Calculated properties

r²SCAN predicts that a self-trapped electron in RbZn₄(BO₃)₃ (P2/c, No. 13) (remark: no self-trapped carrier was found) has a self-trapping energy of 0.00 eV.

r²SCAN predicts that a self-trapped hole in Na₂Ba₂UO₂S₄ (P1̄, No. 2) has a self-trapping energy of 0.33 eV, a height of the level above the top of the valence band of 0.96 eV and a distortion energy E_dist of 0.63 eV.

r²SCAN predicts that a self-trapped electron in Ag₆W₃O₈(TeO₃)₄ (C2/c, No. 15) has a self-trapping energy of 0.75 eV, a trap level below the conduction band edge of 2.28 eV, a distortion energy E_dist of 1.53 eV and a hopping activation energy Ea of 0.30 eV.

r2SCAN+rVV10 predicts that a self-trapped hole in monoclinic germanium phosphide (C2/m, No. 12) (remark: no self-trapped carrier was found) has a self-trapping energy of 0.00 eV.

r²SCAN predicts that a self-trapped electron in CuCdGaS₃ (Cm, No. 8) (remark: no self-trapped carrier was found) has a self-trapping energy of 0.00 eV.

r²SCAN predicts that a self-trapped electron in zircon-type terbium orthophosphate has a self-trapping energy of 0.48 eV, a trap level below the conduction band edge of 1.25 eV, a distortion energy E_dist of 0.77 eV and a hopping activation energy Ea of 0.10 eV.

r²SCAN gives a self-trapped hole in MgBeSn2P4 (I-4) (remark: no self-trapped carrier was found) a self-trapping energy of 0.00 eV.

r2SCAN+rVV10 gives a self-trapped electron in KCdSb (P4/nmm, No. 129) (remark: no self-trapped carrier was found) a self-trapping energy of 0.00 eV.

r²SCAN gives a self-trapped hole in Li₂O₂ (lithium peroxide) (P6̄2m, No. 189) a self-trapping energy of 0.84 eV, a height of the level above the top of the valence band of 2.63 eV, a distortion energy E_dist of 1.79 eV and a hopping activation energy Ea of 0.42 eV.

r²SCAN gives a self-trapped electron in Ag₂AlBS₄ (I4̄, No. 82) (remark: no self-trapped carrier was found) a self-trapping energy of 0.00 eV.

r²SCAN predicts that a self-trapped hole in grossite CA2 has a self-trapping energy of 0.94 eV, a height of the level above the top of the valence band of 2.52 eV and a distortion energy E_dist of 1.58 eV.

r2SCAN+rVV10 gives a self-trapped electron in KLaS₂ (potassium lanthanum sulfide) (R3̄m, No. 166) (remark: no self-trapped carrier was found) a self-trapping energy of 0.00 eV.